Task: estimate the r2SCAN result for hexagonal InCuAl₂O₄ [P6̄m2].
Answer: bulk elastic modulus 176 GPa

Task: estimate the PBE result for cubic NbIr₃ [Pm3̄m].
Answer: bulk elastic modulus 321 GPa

Q: What does PBE give for trigonal Mg₃SSe₂ [P3m1]?
A: The bulk elastic modulus is 48 GPa.

Measurements on Pb (Fm-3m) find a bulk modulus of 42 GPa (298 K).
Task: estimate the PBEsol result for Pb [Fm-3m].
Answer: bulk elastic modulus 48 GPa